DFT results

[GW (G0W0@PBE)] CrSi2 (P6422): calculated band gap = 0.47 eV [experiment: band gap = 0.35 eV (C40 hexagonal, indirect)]
[DFT (LDA)] InAl3B2N6 (P3m1): mean electron mass = 0.53 electron masses
[DFT (r2SCAN)] HfPtSe2Te2 (P2/m, monoclinic): volume = 27.0 Å³ per atom
[MACE-MPA-0 (machine-learned potential)] InAlO3 (P63/mmc): shear modulus (Hill average) = 87.56 GPa, Young's modulus (Hill average) = 225.8 GPa, elastic constant C11 = 271.9 GPa, elastic constant C12 = 138.7 GPa, elastic constant C13 = 122.2 GPa, elastic constant C33 = 300.4 GPa
[HSE06@PBE] Lu2TaNbO8 (P2): calculated band gap = 5.64 eV
[rev-vdW-DF2] ordered Hf0.5Zr0.5C (P4/mmm, tetragonal): volume = 12.7 Å³ per atom
[DFT (PBEsol)] NaCuI2O6 (Pc, monoclinic): density = 4.501 g/cm³, mean distance to the nearest neighbour = 1.887 Å, lattice constant a = 5.383 Å, lattice constant b = 9.960 Å, lattice constant c = 7.795 Å, β of the conventional cell = 129.6 °
[DFT (PBEsol)] Ba4HfO6 (R-3c), +0.5% uniaxial strain along [0001]: energy relative to the unstrained cell = 0.216 meV/atom, uniaxial stress, positive in tension = 0.866 GPa
[DFT (PBEsol)] spinel CoNi2S4, -2.4% biaxial strain in the (001) plane: density of states within about 0.4 eV of the Fermi level = 0.500 states/eV per atom, energy relative to the unstrained cell = 14.53 meV/atom, mean in-plane stress, positive in tension = -6.989 GPa
[rSCAN] face-centered tetragonal In: density of states within about 0.2 eV of the Fermi level = 0.417 states/eV per atom, mean Fermi velocity = 15.94 10⁵ m/s
[DFT (r2SCAN)] TaNbO5 (I4mm) (remark: doubtful: it includes the strain energy of another functional's geometry): energy of formation = -2.76 eV per atom
[PET-OMAD-S (machine-learned potential)] Sc2AlP3 (P-6m2, hexagonal), at 7.5 GPa: volume = 16.6 Å³ per atom
[MACE-MPA-0 (machine-learned potential)] Sr2HfNbO6 (P4/mmm, tetragonal): energy of formation = -3.19 eV per atom
[GFN1-xTB (tight binding)] InGaN2 (R3m), +1.5% biaxial strain in the (0001) plane: energy relative to the unstrained cell = 3.381 meV/atom, mean in-plane stress, positive in tension = 2.321 GPa
[DFT (LDA)] hexagonal GeSb4Te7 (P-3m1, trigonal), +0.5% uniaxial strain along [0001]: volume = 30.0 Å³ per atom
[HSE06@PBE] Hf2ZrO6 (Immm, orthorhombic), at 6 GPa: calculated smallest direct gap = 5.563 eV
[SevenNet-l3i5 (machine-learned potential)] CuGaAl (Fmmm), +1.5% biaxial strain in the (001) plane (remark: doubtful: it relaxed to a cell whose proportions differ from the given one's by over 8%): volume = 15.5 Å³ per atom
[GW (G0W0@PBE)] LuNbO4 (P-4m2, tetragonal) (remark: doubtful: the step to a band edge, which was taken from another method's bands, may not hold here): calculated smallest direct gap = 1.670 eV
[DFT (PBEsol)] NaCl-type KI: lattice constant a = 7.006 Å, density = 3.207 g/cm³, mean distance to the nearest neighbour = 3.503 Å [experiment: a = 7.066 Å (fcc, 298 K), density = 3.13 g/cm³ (theoretical density)]
[HSE06@PBE] MoO2Br2, nanosheet: calculated band gap = 2.67 eV
[mBJ] YNbO4 (P-4m2, tetragonal) (remark: doubtful): mean electron mass = 0.90 electron masses
[DFT (PBEsol)] CrNiAs (P-62m, hexagonal), -2.4% biaxial strain in the (0001) plane: calculated band gap = 0.00 eV
[PET-OMat-S (machine-learned potential)] CoCuAl2 (P4/mmm, tetragonal): volume = 12.4 Å³ per atom
[DFT (PBEsol)] RhAuPb4 (I422), -1.6% uniaxial strain along [110]: volume = 23.3 Å³ per atom
[rVV10] Zr2InS3 (P-3m1, trigonal): density of states within about 0.2 eV of the Fermi level = 0.483 states/eV per atom
[DFT (PBE)] ordered Mg0.6Zn0.4S (Immm, orthorhombic), -2% uniaxial strain along [010]: volume = 17.4 Å³ per atom
[DFT (PBEsol)] InSe (Pnnm): density = 6.315 g/cm³, mean distance to the nearest neighbour = 2.646 Å, lattice constant a = 4.451 Å, lattice constant b = 11.08 Å, lattice constant c = 4.133 Å, mean distance from the Se site to its 3 nearest neighbours = 2.693 Å [experiment: InSe (phase not stated): density = 5560 kg/m³]
[DFT (LDA)] ordered PbS0.25Se0.5Te0.25 (Pmm2, orthorhombic) (remark: doubtful: the gap is so narrow that the bands may be crossed or inverted): calculated smallest direct gap = 0.057 eV
[DFT (r2SCAN)] WC-type NbN: density = 8.174 g/cm³, mean distance to the nearest neighbour = 2.230 Å, lattice constant a = 2.953 Å, lattice constant c = 2.876 Å, shortest distance from Nb to another atom = 2.230 Å [experiment: a = 2.95 Å (WC type, Nb-rich limit of homogeneity range); NbN (hexagonal): density = 8.43 g/cm³]
[EAM (force field)] WMoAl10 (P312), -0.5% uniaxial strain along [11-20]: volume = 17.0 Å³ per atom
[GW (G0W0@PBE)] cinnabar-type HgSe: calculated smallest direct gap = 1.196 eV [experiment: HgSe (F-43m): band gap = 0.0 eV (zero-gap material)]
[DFT (r2SCAN)] Ba6Cr5O15 (R32, rhombohedral): largest spin moment on one atom = 2.690 μB